GLLB-SC predicts that a 2D sheet of Sn3Se2S4 (P-1) (1 layer) has a calculated VBM–CBM gap of 2.40 eV.
GGA-PBE predicts that B substituting for C in Zr2CN (R-3m) (1 in 7) (remark: doubtful: it includes the strain energy of another functional's geometry) has a substitution energy of 0.93 eV.
PBEsol+D3(BJ) gives the (010) SnSi2N4 surface (P21/m) (6.1 Å film) a calculated minimum direct band gap of 0.708 eV.
RPBE predicts that ordered Mg0.25Zn0.75O (Pm-3m) has a Γ-point frequency of the computational cell's topmost phonon branch of 466.6 cm^-1 and a ΔE_mix vs. Fm-3m MgO and Fm-3m ZnO of -9.605 meV atom⁻¹.